DFT results

Q: What does r²SCAN give for MgS5Y4 (space group I4/m)?
A: The yttrium 4d density of states at the Fermi energy per eV per yttrium atom is 0.67 and the sulfur 3p density of states at the Fermi energy per eV per sulfur atom is 0.058.

Task: estimate the r²SCAN+U result for KBa2UO5 (space group Immm).
Answer: electron m* (∥ b) 1.4 m_e, effective mass of electrons along the crystallographic c axis 2.1 m_e and a-axis electron effective mass 4.3 m_e

Task: estimate the r²SCAN result for AuTaZr (space group P4/nmm).
Answer: dNN(Ta–Ta) 2.84 Å and shortest Zr–Au bond length 2.86 Å

Task: estimate the r²SCAN result for AlCuY4 (space group C2/c).
Answer: bare plasma frequency ωpl 2.09 eV, root-mean-square Fermi velocity 2.32 ×10⁵ m/s, λ × ρ0 28.3 ×10⁻¹⁶ Ω m², min. plasma freq. 1.39 eV, max. plasma freq. 3.03 eV and resistivity scaling figure of merit ρλ for the best axis 14.2 ×10⁻¹⁶ Ω m²